At the PBE+U level, Rb3FeNi2F9 [P6_3/mmc] shows a largest local spin magnetic moment μ_spin of 3.770 Bohr magnetons.
According to HSE06, MnZn5O6 [Cm] (remark: not the ground state) has a largest local spin magnetic moment μ_spin of 4.043 Bohr magnetons.
At the PBE level, K2LiOs2O6 [R-3] (-2.4% uniaxial strain along [0001], other dimensions held) shows a largest local spin magnetic moment μ_spin of 0.371 Bohr magnetons, a strain energy of 3.593 meV atom⁻¹ and a tension-positive uniaxial stress of -3.019 GPa.
At the r2SCAN level, Li2CrO2F [C2/m] shows a largest local spin magnetic moment μ_spin of 2.830 Bohr magnetons.
At the r2SCAN level, KNiN3O9 [P-6c2] shows a largest local spin magnetic moment μ_spin of 1.660 Bohr magnetons.
According to r2SCAN, K2Mn3Si5O14 [P-1] has a largest local spin magnetic moment μ_spin of 4.490 Bohr magnetons.
According to PBE+U, Cs2Li4Fe2O5 [P2_1/c] has a largest local spin magnetic moment μ_spin of 3.630 Bohr magnetons.
According to PBE+U, Na2TiCr2O7 [Fmmm] has a largest local spin magnetic moment μ_spin of 2.420 Bohr magnetons.
At the r2SCAN level, RbK2Fe2O4 [Fdd2] shows a largest local spin magnetic moment μ_spin of 3.940 Bohr magnetons.
At the PBEsol level, Co2Ag2AlAs [P3m1] (remark: doubtful) shows a largest local spin magnetic moment μ_spin of 0.000 Bohr magnetons.
According to r2SCAN, LiSbMn2O6 [P4mm] has a largest local spin magnetic moment μ_spin of 2.840 Bohr magnetons.
At the r2SCAN level, chromia [R-3c] (+2.25% uniaxial strain along [11-20]) shows a largest local spin magnetic moment μ_spin of 2.301 Bohr magnetons. When unstrained Cr2O3 (R-3c) is measured, the ordered moment is 2.8 μB (for Cr, 4.2 K).